Simulation summary

Y2ZrIn (space group P4/mmm) by r²SCAN => colour CIELAB (L*) 76, colour CIELAB (a*) -3, colour CIELAB (b*) -1, colour CIELAB (C*) 3
BaPt2Al5 (space group Immm) by r²SCAN => colour CIELAB (L*) 78, colour CIELAB (a*) 5, colour CIELAB (b*) 5, colour CIELAB (C*) 8
Rh2AgZn3 (space group Cmmm) by r²SCAN => colour CIELAB (L*) 79, colour CIELAB (a*) -1, colour CIELAB (b*) 6, colour CIELAB (C*) 6
CaAg2Au10 (space group Fmmm) by r²SCAN => colour CIELAB (L*) 85, colour CIELAB (a*) 4, colour CIELAB (b*) 17, colour CIELAB (C*) 18